DFT results

Calculations on a C dangling bond (backed by three Si) near the interface of nitrided SiO2 on 4H-SiC(11-20) (interface 1, depth 0.8 Å on the 4H-SiC side) with DFT-HSE06 (remark: one site in one model; this method missed its lab check) yield an isotropic C-13 hyperfine coupling of the atom with the most spin (charge state 0) of 98.2 MHz.